Q: What does HSE06 give for N_O in a-InGaZnO4 (cooling rate 270 K/ps) (at the oxygen site bound to zinc at 1.87 and 1.98 Å and to indium at 2.08 and 2.22 Å prior to defect formation) (remark: a learned potential made the glass; not checked against measurements, and a related check on crystals missed; a single hole may be bound too weakly; one site in one model)?
A: The acceptor level (0/-1) below E_c is 0.99 eV and the acceptor level (0/-1) above E_v is 1.33 eV.